Computed values

Formula  Space group  Functional  Result
ZnCaKBr$_{5}$  C2/c  r²SCAN+rVV10  effective mass of holes at an angle of 5° to [101] 1.4 m_e; m$_{h}$* (∥ b) 3.9 m_e; effective mass of holes at an angle of 10° to [10−1] 5.2 m_e
Bi$_{3}$CuTi$_{5}$  P6$_{3}$/mcm  r²SCAN  Im ε$_{inter}$ at ħω = 0.5 eV 69; Im ε$_{inter}$ at ħω = 0.75 eV 41; Im ε$_{inter}$ at ħω = 1 eV 32; Im ε$_{inter}$ at ħω = 1.25 eV 25; Im ε$_{inter}$ at ħω = 1.5 eV 25; Im ε$_{inter}$ at ħω = 2 eV 18
In$_{2}$Ba$_{3}$As$_{4}$  Pnnm  r²SCAN+rVV10  mean Bader charge on barium atoms 1.33 e; mean Bader charge on indium atoms 0.65 e; mean Bader charge on arsenic atoms -1.33 e
SrBiCuOSe2  P21/m  r²SCAN  Bi quadrupolar coupling constant C$_{Q}$ (absolute value) 410 MHz; max. NQR freq. (Bi) 67.9 MHz; electric field gradient V$_{zz}$ at Cu -1.87 ×10²¹ V/m²; EFG asymmetry (Cu) 0.78; Cu quadrupolar coupling constant C$_{Q}$ (absolute value) 9.96 MHz; max. NQR freq. (Cu) 5.46 MHz
IrV$_{2}$C  R3m  r²SCAN  mean Bader charge on vanadium atoms 1.35 e; mean Bader charge on iridium atoms -0.95 e; mean Bader charge on carbon atoms -1.74 e
PuHCl6  C2/c  r²SCAN+rVV10  n(Pu 6d) per atom summed over filled states 2.4; n(Pu 5f) per atom summed over filled states 4.9; centroid of the occupied Pu 5f PDOS (E$_{VBM}$ = 0) -1.27 eV; n(H 1s) per atom summed over filled states 0.5; centroid of the occupied H 1s PDOS (E$_{VBM}$ = 0) -5.46 eV; n(Cl 3p) per atom summed over filled states 5.2
Os$_{2}$Ce  Fd-3m  r²SCAN  electric field gradient V$_{zz}$ at Ce 0.00 ×10²¹ V/m²
Zn$_{2}$Pt$_{3}$Mn  P4/mmm  r²SCAN  n(Mn 3d) per atom summed over filled states 5.5; Mn 3d-band center vs. E$_{F}$ (occupied states) -3.35 eV; n(Pt 5d) per atom summed over filled states 9.3; Pt 5d-band center vs. E$_{F}$ (occupied states) -3.53 eV; n(Zn 3d) per atom summed over filled states 10; Zn 3d-band center vs. E$_{F}$ (occupied states) -7.48 eV
InAuAg$_{2}$  I4/mmm  r²SCAN  minimum Ag–Ag interatomic distance 2.89 Å; NN Au–In separation 2.89 Å
RbCdAs  P63/mmc  HSE  theoretical minimum direct band gap 0.48 eV; theoretical band gap including spin-orbit coupling 0.38 eV; theoretical lowest direct bandgap including spin-orbit interaction 0.38 eV
Li2MgRhO4  P2/m  r²SCAN  μ$_{0M}$ 0.16 T; spin polarization ratio at the Fermi level -99 %
Sn$_{4}$CuNi$_{3}$Sr$_{2}$  P-4m2  r²SCAN  Bader volume averaged over Sr sites 18.7 Å^3; Bader volume averaged over Ni sites 18.1 Å^3; Bader volume averaged over Cu sites 17.3 Å^3; Bader volume averaged over Sn sites 25.2 Å^3
FeRh (iron rhodium)  R-3m  r²SCAN  formation energy from the elements -0.08 eV/atom
VHfLa$_{2}$N$_{5}$  Cmc2$_{1}$  r²SCAN  mean Bader charge on lanthanum atoms 1.93 e; mean Bader charge on hafnium atoms 2.32 e; mean Bader charge on vanadium atoms 1.90 e; mean Bader charge on nitrogen atoms -1.62 e
Cs2RbPaSe4  P2/m  r²SCAN+rVV10  E above hull 0.0 meV per atom; E$_{coh}$ per atom 4.07 eV/atom; density 5.05 g/cm³; formation energy with SOC -1.571 eV/atom
Zn$_{2}$Ni$_{2}$Ca  I4/mmm  r²SCAN  elastic stiffness C11 129 GPa; elastic stiffness C12 40.3 GPa; elastic stiffness C13 79.0 GPa; elastic stiffness C33 140 GPa; elastic stiffness C44 24.4 GPa; elastic stiffness C66 29.0 GPa